DFT results

With r²SCAN, we obtain for orthorhombic CaTeO4 (calcium tellurate) (Pbcn, no. 60) (at 300 K) a frequency below which heat is carried (50%) of 54 cm-1 and a frequency below which heat is carried (90%) of 159 cm-1.